Computed values

rev-vdW-DF2 on r2SCAN+rVV10 geometries gives Ru adatom on freestanding 1H-MoS2 (monolayer, ε = 2% biaxial tension) with one S vacancy on each side, nearest to each other (remark: not checked against measurements; assumes that the spin changes freely; leaving the opening costs more) a barrier to pass through the sheet from where it lands of 1.28 eV. r2SCAN ΔSCF on HSE06 geometries predicts that an In atom (bonded to 4 O at 2.08 to 2.12 Å; 4.0 Å from the defect's centre; 0.8 Å into the amorphous Al2O3 from the interface) at an O vacancy with added H (charge +3; 2.2 Å into the amorphous In3GaZn2O8 from the interface) in a stack of amorphous In3GaZn2O8 with an amorphous Al2O3 overlayer (remark: atoms' shifts narrowly missed their lab check; one small model of the interface; includes a wider rearrangement of the stack; atoms move off their sites; the passivant doesn't stay bonded at the defect; a final state kept from drawing electrons into an empty level; includes this model's interface dipole) has a core-level In 3d binding-energy shift (relative to the mean line inside the amorphous In3GaZn2O8 without the defect) of 1.60 eV. r2SCAN+rVV10 gives the band of the O-H stretch of hydrogen-bonded OH bonded to two Hf (the higher in wavenumber of 2 such; one mode per cell) at the reacting site after the step O-H* + SiMe3(NMe2) → O-SiMe3* + HNMe2 on hydroxyl-covered monoclinic HfO2(001) with 7.6 bridged OH groups per nm² (cell area 1.1 nm²) (remark: the product may have lower forms) a mean length of the stretching bonds of 0.985 Å, a Cartesian force constant between the bond's two atoms (along the bond) of 38.6 eV/Å² and a hydrogen-bond length from H to O of 1.88 Å. TASK on r2SCAN+rVV10 geometries gives 2H-WS2 (P63/mmc) with a substitutional Nb_W density of 5.7×10²⁰ cm⁻³ (3.12% of the W sublattice) (ordered uncharged dopants in a bulk layered crystal, r2SCAN+rVV10-optimized lattice of the undoped material, spin-orbit effects ignored) (remark: not checked against measurements) a band velocity relative to the undoped band's (corrected for the array's band folding, at the Fermi surface) of 0.99, a spectral weight kept by the unfolded band (at the Fermi surface) of 85 %, a share of the band on Nb (at the Fermi surface) of 5.8 % and a share of the band on the replaced atom before doping (at the Fermi surface) of 2.1 %. r2SCAN meta-GGA predicts that layered hexagonal phase of AlN containing zinc at 8.33% and hafnium at 8.33% of the cation sites, constrained to stay flat (cell and ions relaxed to zero stress, single Al40Zn4Hf4N48 SQS cell) (remark: not checked against measurements) has a lattice constant a of 3.338 Å and a lattice constant c of 4.263 Å. r2SCAN on r2SCAN+rVV10 geometries gives a surface Si atom (bonded to 3 O, and to O of the adsorbate; 3.5 Å below the adsorbate-free surface's top heavy atom) beside reacted HCHO (inserted into a surface Si-O bond) on non-crystalline SiO2 carrying 4.1 OH per nm² of surface (adsorbed at an areal density of 0.69/nm²) (remark: one small patch, and a learned potential made the glass; the surface is metastable, as it has a lower form; other products may be lower) a Bader charge of Si (ground state) of 3.23 e and a Bader charge of Si (with the core hole, counting its charge) of 3.49 e. PW6B95-D3(BJ)//ωB97X-D3(BJ) gives the gas-phase formation of MoO2(NH2NH)I and HI from MoO2I2 and N2H4 by protonolysis (remark: the same calculation in ωB97M-V missed its lab check on activation energies) a transition-state enthalpy at 298 K (relative to the separated reactants, singlet path, step 1 of 2) of 2.3 kJ/mol. r2SCAN-D4/SMD//B3LYP-D4 predicts that the aqueous cleavage of the Si-H bond of Si(OSiH3)3-H (a cluster model of silicon's native oxide) by water (helped by NH3) (3 added explicit waters, c(etchant) = 1 mol/L, along the associative path) (remark: this method missed its lab check; the change with temperature is unreliable) has a log10 of the Eyring rate per bond in s⁻¹ (80 °C, 1 mol/L of etchant) of 2.3. r2SCAN+rVV10//rev-vdW-DF2 predicts that Ir(C2H4)–acac bond cleavage in Ir(C2H4)(acac)*, leaving Ir(C2H4)* and acac*, on Ir(111) (acac: acetylacetonate) (remark: the same calculation in rev-vdW-DF2 missed its lab check; no saddle, and the path may rise further) has an energy of the proposed path's top above the adsorbed reactant of 0.62 eV. r2SCAN molecular dynamics gives the recoil ejection of H from the surface of β-Si3N4(0001) with 6.0 Cl and 6.0 NH per nm² (PKA: H with 1 H–N bond to the surface, depth from topmost atom: 1.01 Å, E_PKA = 5.4 eV, direction: outward normal, cell: 1.50 nm², temperature: 0 K, one trajectory) a kinetic energy of the H along the normal (at 43.84 fs) of 0.26 eV. LAK on r2SCAN geometries gives an O atom (bonded to 3 Ga; 2.96 Å from the defect) at interstitial H (charge -1; as a hydroxyl; nearest metals Ga at 2.5 Å, Ga at 2.5 Å, Zn at 2.6 Å, Zn at 2.7 Å and Ga at 3.1 Å) in non-crystalline Ga-Zn oxide of metal composition Ga:Zn = 2:1 (remark: such values missed their lab check; a learned potential made the glass; metals trap two of the electrons, and in HSE06 such forms are almost never as stable as charge +1; includes a lasting rearrangement of the glass) a quadrupole coupling C_Q of ¹⁷O of 5.96 MHz. B3LYP-D4/C-PCM predicts that the intermediate in the aqueous oxidation of the Ge-H bond of Ge(GeH3)2F-H (a cluster model of germanium) by H2O2 (3 further explicit waters, etchant at 1 mol/L, multistep oxidation; at this point: adduct) has a Ge-H distance (bond to the leaving group) of 1.542 Å, a Ge-O distance (new bond) of 2.023 Å and an angle between the new bond and the bond to the leaving group of 84 degrees. B3LYP-D4/C-PCM with no outer waters gives the aqueous [WF4(OH)(H2O)] complex (octahedral structure, 2S + 1 = 2) a shortest bond length from W to F of 1.900 Å, a longest bond length from W to F of 1.945 Å, a bond length from W to hydroxide of 1.813 Å and a bond length from W to water of 2.145 Å. r2SCAN+rVV10 predicts that O2 on clean Cu(111) (non-dissociative adsorption, θ = 1.14 nm⁻²) (remark: this method missed its lab check) has an adsorption energy (negative if bound) of -1.06 eV. LDA + Kubo-Greenwood on PBEsol geometries gives randomly placed Si atoms on Hf sites in Hf2Si in I4/mcm (6.2 per 100 lattice sites, or 9% of the Hf sites, atoms at rest, averaged over directions) (remark: not checked against measurements) a residual resistivity of 107 μΩ cm and a residual resistivity per defect concentration of 17 μΩ cm per % of sites. r2SCAN+rVV10 predicts that the 180° domain wall on (10-10) in wurtzite Al0.583Sc0.417N (the zigzag inversion boundary IDB*, one random arrangement of 216 sites) has a lattice constant a (of a single domain) of 3.314 Å and a lattice constant c (of a single domain) of 4.945 Å. r2SCAN-D4/SMD//B3LYP-D4 gives aqueous-phase oxidation of Ge(OH)3-H at the Ge-H bond by the HO2⁻ anion (3 more waters included explicitly, 1 mol dm⁻³ etchant, oxidation proceeds stepwise) (remark: this method missed its lab check; ωB97M-V's barriers for Ge and SiGe are far above those from measured etch rates) a Gibbs energy barrier at 25 °C (largest rise from the reactants or any minimum reached first) of 52.0 kJ/mol and a log10 of the Eyring rate per bond in s⁻¹ (25 °C, 1 mol/L of etchant) of 3.7. DD-RSH-CAM predicts that an As_O center in yttrium aluminum garnet (Y3Al5O12) has a distance from the As atom to its nearest neighbour, O (charge +5) of 1.77 Å, a displacement of the As atom from the lattice site (charge +5) of 1.30 Å, a distance from the As atom to its nearest neighbour, O (charge +3) of 1.85 Å, a displacement of the As atom from the lattice site (charge +3) of 1.41 Å, a distance from the As atom to its nearest neighbour, O (charge +1) of 1.90 Å and a displacement of the As atom from the lattice site (charge +1) of 0.68 Å. r2SCAN ΔSCF on r2SCAN+rVV10 geometries gives a surface Si atom (bonded to 4 Ni and Si, and to O of the adsorbate; 0.1 Å above the adsorbate-free surface's top heavy atom; one of 2 alike) beside reacted acetic acid (split into C2H3O (on Ni and Si) and OH (on Si)) on bare, unpassivated NiSi(010) (space group No. 62, Pnma setting, b shortest) (adsorbed at an areal density of 0.89/nm²) (remark: its lab check passed, but had no case like this; the thin slab distorts; the surface is metastable, as it has a lower form; other products may be lower) a core-level Si 2p3/2 binding energy (from the Fermi level, calibrated to one measured line) of 99.74 eV, a core-level Si 2p3/2 binding-energy shift (relative to the substrate's own line) of 0.17 eV, an initial-state part of the Si 2p3/2 shift (relative to the substrate's own line) of -0.09 eV and a final-state (screening) part of the Si 2p3/2 shift (relative to the substrate's own line) of 0.26 eV. r2SCAN+rVV10 predicts that the ZrCl4 + bare rutile TiO2(110) system (non-dissociative adsorption, θ = 0.87 nm⁻²) (remark: at best metastable, as a reacted form is lower in r2SCAN+rVV10) has a net Bader charge on the adsorbate of 0.04 e and a vacuum level shift on adsorption of 1.12 eV. ωB97M-V//PBE0-D3(BJ) predicts that the gas-phase reaction MnCl(CO)5 → Mn(CO)5 + Cl has a bond dissociation enthalpy at 298 K of 327.9 kJ/mol, a Gibbs energy of reaction at 298 K and 1 bar of 287 kJ/mol, a Gibbs energy of reaction at 500 K and 1 bar of 258 kJ/mol and a Gibbs energy of reaction at 700 K and 1 bar of 229 kJ/mol. r2SCAN+rVV10 + transition-state theory with a kT/h prefactor predicts that V_O defect in the interface region of a-HfO2 on a-InGaZnO4 (0.7 Å into the amorphous HfO2 from interface 2, total charge 0, reaction: the O vacancy + H2 → 2 H on its cations) (remark: one path at one site in one model; a lower spin state wasn't relaxed; not checked against measurements) has a log10 of the zero-point-corrected reverse rate per second (at 125 °C) of 2.8 and a log10 of the zero-point-corrected reverse rate per second (at 400 °C) of 7.2. r2SCAN meta-GGA gives an In atom (bonded to 5 O at 2.07 to 2.24 Å) in non-crystalline In-Zn oxide of metal composition In:Zn = 5:1 (quenched sample no. 2, free of defects) (remark: such values missed their lab check, which had only other elements; a learned potential made the glass) a quadrupole coupling C_Q of ¹¹⁵In of 380 MHz and a field-gradient asymmetry η of 0.23. B2GP-PLYP-D3(BJ)//ωB97X-D3(BJ) predicts that the ionizing collision of an electron with a free CoFCl molecule producing CoCl + F⁺ + 2e (remark: not checked against measurements; spin-contaminated; an electronic state is unsure) has a thermochemical threshold energy at 0 K of 22.85 eV.